optB86b-vdW run on ordered Bi2Te1.5S1.5 (Pmn21) (remark: doubtful) finished: orientationally averaged effective hole mass (harmonic average) = 0.603 m0
LDA run on CaPbF6 (R-3) (remark: doubtful: it relaxed to a cell whose proportions differ from the given one's by over 8%) finished: mean atomic volume = 15 Å3/atom
HSE run on Sr3Ti2HfO9 (P-3m1) finished: formation enthalpy = -3.3 eV/atom
HSE run on CaLaAg2 (Fm-3m) finished: electronic DOS in a window of about ±0.2 eV centered on the Fermi energy = 0.749 states/eV per atom, mean Fermi velocity ⟨vF⟩ = 4.973 10⁵ m/s